Computed values

Sc2SbP (P63/mmc) by PET-OMAD-S (machine-learned potential) -> elastic constant C44 73.38 GPa, Poisson's ratio (Hill average) 0.281, longitudinal speed of sound in a polycrystal 5.361 km/s, transverse speed of sound in a polycrystal 2.959 km/s, elastic Debye temperature 355.7 K
RuPtP (F-43m) by PBEsol -> elastic constant C44 60.28 GPa, Drude plasma energy (mean over directions) 6.882 eV, resistivity times mean free path, ρλ (mean over directions) 9.294 10⁻¹⁶ Ω m², Poisson's ratio (Hill average) 0.329, longitudinal speed of sound in a polycrystal 5.590 km/s, transverse speed of sound in a polycrystal 2.822 km/s
Y2SH4 (R-3m) by PET-OMat-S+D3(BJ) (machine-learned potential) -> elastic constant C44 53.11 GPa, Poisson's ratio (Hill average) 0.242, longitudinal speed of sound in a polycrystal 6.102 km/s, transverse speed of sound in a polycrystal 3.561 km/s, elastic Debye temperature 520.6 K
Fr2AsOF5 (I4mm) by PBEsol -> elastic constant C44 5.87 GPa, Poisson's ratio (Hill average) 0.347, longitudinal speed of sound in a polycrystal 2.114 km/s, transverse speed of sound in a polycrystal 1.023 km/s, elastic Debye temperature 123.1 K
Sc2Zr2Cu (I4/mmm) by MACE-MPA-0 (machine-learned potential) -> elastic constant C44 47.64 GPa, Poisson's ratio (Hill average) 0.277, longitudinal speed of sound in a polycrystal 4.633 km/s, transverse speed of sound in a polycrystal 2.574 km/s, elastic Debye temperature 309.5 K
Zn4Se3Te (P3m1) by Stillinger-Weber (force field) -> elastic constant C44 24.74 GPa, Poisson's ratio (Hill average) 0.316, longitudinal speed of sound in a polycrystal 4.704 km/s, transverse speed of sound in a polycrystal 2.442 km/s, elastic Debye temperature 281.0 K
Mg3BN3 (P4/mmm) by PET-OMat-S (machine-learned potential) -> elastic constant C44 35.92 GPa, Poisson's ratio (Hill average) 0.287
LaPdSn2Si (I4mm) by PET-MAD-S 1.6 (machine-learned potential) -> elastic constant C44 32.40 GPa, Poisson's ratio (Hill average) 0.345, longitudinal speed of sound in a polycrystal 3.909 km/s, transverse speed of sound in a polycrystal 1.901 km/s, elastic Debye temperature 224.4 K
In2GaAl2Sb5 (I-4m2) by SevenNet-l3i5 (machine-learned potential) -> elastic constant C44 17.90 GPa, Poisson's ratio (Hill average) 0.323, Vickers hardness (empirical estimate) 2.277 GPa, longitudinal speed of sound in a polycrystal 3.427 km/s, transverse speed of sound in a polycrystal 1.754 km/s, elastic Debye temperature 183.1 K
Sn3Ge11 (R3m) by PET-OMAD-S (machine-learned potential) -> elastic constant C44 25.87 GPa, Poisson's ratio (Hill average) 0.276, Vickers hardness (empirical estimate) 4.436 GPa, longitudinal speed of sound in a polycrystal 4.184 km/s, transverse speed of sound in a polycrystal 2.327 km/s, elastic Debye temperature 263.0 K
Pb2CdSe2Te (P3m1) by MACE-MPA-0 (machine-learned potential) -> elastic constant C44 18.99 GPa, Poisson's ratio (Hill average) 0.329, longitudinal speed of sound in a polycrystal 2.905 km/s, transverse speed of sound in a polycrystal 1.467 km/s, elastic Debye temperature 158.3 K
KPbTlBr6 (P312) by SevenNet-l3i5+D3(BJ) (machine-learned potential) -> elastic constant C44 5.21 GPa, Poisson's ratio (Hill average) 0.375, longitudinal speed of sound in a polycrystal 2.202 km/s, transverse speed of sound in a polycrystal 0.986 km/s, elastic Debye temperature 99.77 K
BeCdSn2Bi4 (I-4) by PET-OMAD-S (machine-learned potential) -> elastic constant C44 19.28 GPa, Poisson's ratio (Hill average) 0.341, longitudinal speed of sound in a polycrystal 2.801 km/s, transverse speed of sound in a polycrystal 1.376 km/s, elastic Debye temperature 142.6 K
NaBaLaBr6 (P3) by MACE-MPA-0 (machine-learned potential) -> elastic constant C44 16.91 GPa, Poisson's ratio (Hill average) 0.303, longitudinal speed of sound in a polycrystal 3.125 km/s, transverse speed of sound in a polycrystal 1.662 km/s, elastic Debye temperature 175.4 K
Li2CuBiS4 (I-42m) by PET-MAD-S 1.6 (machine-learned potential) -> elastic constant C44 22.98 GPa, highest zone-centre vibration of the computed cell 381.5 cm⁻¹, Poisson's ratio (Hill average) 0.319, longitudinal speed of sound in a polycrystal 4.086 km/s, transverse speed of sound in a polycrystal 2.107 km/s, elastic Debye temperature 252.7 K
ZrVP (P-62m) by MACE-MPA-0 (machine-learned potential) -> elastic constant C44 128.7 GPa, Poisson's ratio (Hill average) 0.266, longitudinal speed of sound in a polycrystal 7.214 km/s, transverse speed of sound in a polycrystal 4.075 km/s, elastic Debye temperature 544.0 K